| Crystal | Space group | System | Theory | ΔE vs. the undeformed cell [meV per atom] | Average in-plane normal stress (+ tensile, − compressive) [GPa] |
|---|---|---|---|---|---|
| zirconium titanium carbide (Zr2TiC) | #194 | -1.6% equibiaxial strain in (0001) | PET-OMat-S (machine-learned potential) | 7.717 | -4.504 |
| Ni2AgSn | Fm-3m | +1.2% biaxial strain in the (110) plane | PET-OMat-S (machine-learned potential) | 2.610 | 2.284 |